We ran DFT-r2SCAN on Heusler Pd2HfSn (No. 225) and found that its position of the reflectivity dip is 480 nm and its reflectivity at the dip wavelength is 36 %. We ran DFT-r2SCAN on orthorhombic scandium rhodium sulfide (Sc7Rh2S2) (No. 44) and found that its position of the reflectivity dip is 470 nm and its reflectivity at the dip wavelength is 33 %.